First-principles data

[r2SCAN+rVV10] bare Ir(111), surface Ir atom (bonded to 9 Ir, and to N of the adsorbate; 0.1 Å above the adsorbate-free surface's top heavy atom; one of 2 alike) beside the adsorbed product of the step NH2* → NH* + H* (earlier: NH2 is adsorbed alone), coverage 0.98 per nm² (remark: the product may have lower forms): Ir-Ir bond length (min) = 2.66 angstrom, length of the longest iridium–iridium bond = 2.82 angstrom, surface–adsorbate Ir–N bond length = 1.99 angstrom